Calculated properties

Crystal & Symmetry & Theory & Result \\
\hline
orthorhombic Ti2CuZn3 & No. 69 & r2SCAN meta-GGA & DOS at EF 0.43 per eV per atom \\
orthorhombic SrBi2Ta2O9 (strontium bismuth tantalate) & No. 41 & r2SCAN meta-GGA & electron effective mass along c 0.33 m₀; effective mass of electrons along the crystallographic a axis 0.35 m₀ \\
gamma-CsPbI3 & Pnma & r2SCAN+rVV10 & electric field gradient (EFG) Vzz at cesium nuclei 1.69 ×10²¹ V/m²; EFG asymmetry parameter η at the Cs site 0.66; absolute value of the nuclear quadrupole coupling constant of cesium 0.140 MHz; highest NQR transition frequency for Cs 0.029 MHz; electric field gradient (EFG) Vzz at lead nuclei 2.99 ×10²¹ V/m²; EFG asymmetry parameter η at the Pb site 0.56 \\
orthorhombic CuZnF4 & No. 65 & r2SCAN meta-GGA & cell volume per atom 11.3 A^3/atom \\